{"formula": "ZnFe6Si", "sg": "P-6m2", "xc": "MS2", "net spin moment [μB per atom]": 1.65}
{"formula": "FeNi4Zn3", "sg": "P4/mmm", "case": "+2% biaxial strain in the (001) plane, other dimensions held", "xc": "BEEF-vdW", "net spin moment [μB per atom]": 0.45}
{"formula": "C4H16Cl4FeN2", "sg": "P21/c", "case": "at 2 GPa", "xc": "PBEsol+SOC", "net spin moment [μB per atom]": 0.15}
{"formula": "Li2MoF6 (lithium hexafluoromolybdate(IV))", "sg": "P312", "xc": "DFT-PBEsol", "net spin moment [μB per atom]": 0.22}
{"formula": "CrPt4Ni3", "sg": "I4/mmm", "case": "-2.4% uniaxial strain along [001]", "xc": "TM", "net spin moment [μB per atom]": 0.56}
{"formula": "Al3PtFe2", "sg": "P4/mmm", "case": "uniaxial [100] strain of +2%, laterally clamped", "xc": "DFT (LDA)", "remark": "doubtful: the result may owe much to the strain of another method's geometry", "net spin moment [μB per atom]": 0.11}
{"formula": "ZrRuSr2O6", "sg": "P4/mmm", "xc": "hybrid DFT (HSE06)", "net spin moment [μB per atom]": 0.21}
{"formula": "Pt2Ni", "sg": "Cmmm", "xc": "DFT-PBEsol", "net spin moment [μB per atom]": 0.32}